First-principles data

Calcium atoms randomly occupying silicon lattice sites in calcium disilicide (CaSi2) in R-3m, no. 166 (6.1 defects per 100 lattice sites, i.e. 9% of the Si sublattice) was studied in PBEsol (remark: the lattice partly rebuilt itself on relaxing; a cell changed shape, which a film might not allow), where its shortest Ca–Ca distance equals 2.95 Å, its minimum Ca–Si nearest-neighbor distance equals 2.67 Å and its shortest Si–Si distance equals 2.31 Å.